DFT results

formula & symmetry & system & functional & remark & result \\
\hline
germanium at the coincidence-lattice interface of rhodium (111) with the aluminum-terminated (0001) face of α-phase Al2O3 & - & most stable site, one solute atom per 0.75 nm², matched at 3:1 surface cells, rotated by 30°, Al2O3 strained by -2.2% and -2.2% & r2SCAN & an idealized interface, with no sites tried inside the Al2O3; the host has moments that may be an artifact & shortest Ge-Rh distance from the solute 2.62 Å; site volume of the Ge solute from Voronoi tessellation 13.4 Å^3 \\
MoP & P-6m2 & free-standing 1.13 nm thick (11-20) film, 7 atomic layers, with 5.6 O atoms/nm² adsorbed in an ordered layer on the top face & r2SCAN & this method missed its lab check on elements' work functions; magnetic here, unlike the bulk, perhaps spuriously & electron work function W, mean of the top and bottom sides 5.41 eV \\
amorphous HfO2 with 6.7 OH per nm² & - & surface O atom (bonded to H and Hf, and to Ti of the adsorbate; 0.3 Å below the adsorbate-free surface's top heavy atom) beside intact adsorbed Ti(OMe)4, coverage 0.84 per nm² & r2SCAN on r2SCAN+rVV10 geometries & one small patch, and a learned potential made the glass; a bond of the surface opens & Bader atomic charge q(O) in the electronic ground state -1.28 e; Bader atomic charge q(O) in the core-hole final state, hole charge counted -0.80 e \\
(La, Li) co-doped anatase TiO2 (1 La_Ti + 1 Li_i in 16 f.u.) & - & lowest arrangement found, stress-free, space group P1 & r2SCAN+rVV10 & not checked against measurements & Ti effective coordination number 5.6; maximum titanium offset with respect to its site in the ideal structure 0.30 Å; maximum oxygen offset with respect to its site in the ideal structure 0.70 Å; mean lithium–ligand distance 1.926 Å; shortest Li bond length 1.887 Å; Li effective coordination number 4.6 \\
Ru60Al15C25 in the amorphous state & - & melt-quenched & PBEsol & some light atoms bonded to each other; not fully relaxed; a learned potential made the glass & volumetric mass density 9.28 g/cm^3 \\
aqueous cleavage of the Si-As bond of SiH2(OH)-AsH2 (a cluster model of arsenic-doped silicon) by acid hydrolysis with H3O⁺ & - & 3 further explicit waters, etchant at 1 mol/L, associative path & ωB97M-V/SMD//B3LYP-D4 & this method missed its lab check; probably too high, as the hydronium must stay beside the bond & G(reactant complex) − G(separated reactants) at 25 °C 32.4 kJ/mol; free energy of transition state TS1 above the separated reactants, transfer of 2 H, 25 °C 87.9 kJ/mol; IM1 Gibbs energy minus the sum of the isolated reactant Gibbs energies (bond unbroken, T = 25 °C) 64.0 kJ/mol; ΔG(IM2) relative to isolated reactants (adduct, T = 25 °C) 35.2 kJ/mol; relative free energy of the product complex (PC) at 25 °C, with the sum of the isolated reactants set to zero -28.6 kJ/mol \\
amorphous mixed oxide of indium, gallium and zinc in the atomic proportions 2:1:3 & - & In atom (bonded to 4 O; to 5 O without the defect; 2.75 Å from the defect) at an O vacancy (charge 0; the missing O was bonded to 2 In, 1 Ga and 1 Zn; nearest metals In at 1.7 Å, Zn at 1.9 Å, Ga at 2.1 Å, In at 2.7 Å and Zn at 3.7 Å) & r2SCAN & such values missed their lab check, which had only other elements; a learned potential made the glass & C_Q (e²qQ/h) of ¹¹⁵In -171 MHz; asymmetry parameter η of the electric field gradient tensor 0.64 \\
initially bare W(110), after adsorbing 14.2 N per nm² & - & reaction N(g) → N(surface), 0.85 nm² cell & r2SCAN+rVV10 & this method missed its lab check; a rebuilt layer, which a real surface needn't reach & mean ΔE_rxn from zero up to this coverage -6.30 eV \\
Al_2 on clean rutile TiO2(110) & - & lowest form found, unreacted with the surface & r2SCAN+rVV10 & this method missed its lab check; an atom lies within the surface; the lowest form lies wholly beneath the top layer; the intact adatom is only metastable; depends on the slab's thickness & binding energy per atom relative to isolated adatoms (positive = bound) -0.04 eV; energy to remove one atom from the cluster as an isolated adatom -0.08 eV \\
the reaction Ni(dmap)2* + H* → Ni(dmap)* + Hdmap* on Ni/Si-terminated NiSi(111) & - & Hdmap: 1-dimethylamino-2-propanol, dmap: 1-dimethylamino-2-propoxide & rev-vdW-DF2 & this method puts whole depositions too far uphill & reaction energy at infinite separation of the adsorbed species 0.25 eV \\
monoclinic ZrO2 & #14 & Cl on the O site next to Ga on the Zr site, charge +1, spin 1/2, on the O site with 3 Zr at a mean 2.09 Å, about C1 symmetry, nucleus: Ga with 4 O at 1.89 to 2.07 Å and 1 Cl at 2.34 Å, part of the defect, 2.57 Å from the atom with the most spin & HSE06 & this charge is never the stable one; the isotropic part lacks core polarization & isotropic hyperfine parameter a(⁶⁹Ga) -28.2 MHz; b(⁶⁹Ga) (axial hf term, A∥ = a + 2b) 0.70 MHz \\
reaction RhCl(CO)2* + O* → RhCl(CO)* + CO2* on Rh(211) precovered with 7.5 O per nm² & - & 1.07 nm² cell & harmonic transition-state theory on optB88-vdW//rev-vdW-DF2 & the same calculation in rev-vdW-DF2 missed its lab check on clean surfaces' barriers; the layer rearranges into a higher form than its reference, and a lower one may exist; the barrier may be too high, as the path starts above the reactants' lowest state; the barrier may be too low, as DFT didn't follow the whole path; may be too fast, as any rise to the separated fragments isn't counted & base-10 logarithm of the per-site forward rate constant in s⁻¹ at 200 °C and unit coverages -4.8; base-10 logarithm of the per-site forward rate constant in s⁻¹ at 300 °C and unit coverages -1.6; base-10 logarithm of the per-site forward rate constant in s⁻¹ at 400 °C and unit coverages 0.6 \\
elementary step Si3H8* → SiH3SiH2SiH2* + H* on the Si termination of NbSi2(10-12) at 16.9 nm⁻² Nb precoverage & - & 1.53 nm² cell & r2SCAN+rVV10//rev-vdW-DF2 & the same calculation in rev-vdW-DF2 missed its lab check on clean surfaces' barriers; the surface itself rearranges; the layer rearranges into a lower form than its reference; the layer is metastable; no saddle, as the path falls straight to the products; a reactant or product has no intact minimum; further bonds break past the saddle & barrier along the proposed path, relative to the gas-phase reactant -2.76 eV \\
Ni2Al3 & #164 & freestanding 1-nm-thick (11-20)-oriented thin film, 5 atomic layers, 300 K, current along [1-100] & RPBE on rescaled r2SCAN geometries & not checked against measurements & G_ball/W (ΔE_F = -0.2 eV) 8.54 G₀/nm; G_ball/W (ΔE_F = -0.1 eV) 8.11 G₀/nm; G_ball/W (ΔE_F = +0.1 eV) 6.51 G₀/nm; G_ball/W (ΔE_F = +0.2 eV) 6.89 G₀/nm \\
1T-HfS2 & P-3m1 & interstitial Ar & r2SCAN+rVV10 with HSE06 band edges & the carriers may be the host's own; a lower state may be missing; a charge may not be stable; a further charge may be stable & most positive stable charge 2 e; lowest thermodynamically stable charge state 0.00 e \\
RhAl & #221 & in shear on (110) along [001], other stresses relaxed & PBEsol & - & shear stress based on instantaneous area at a shear strain γ of 1.4% 1.69 GPa; shear stress based on instantaneous area at a shear strain γ of 3.5% 4.16 GPa; shear stress based on instantaneous area at a shear strain γ of 7% 7.91 GPa; shear stress based on instantaneous area at a shear strain γ of 10.5% 11.2 GPa; shear stress based on instantaneous area at a shear strain γ of 14% 13.7 GPa; shear stress based on instantaneous area at a shear strain γ of 17.5% 15.4 GPa \\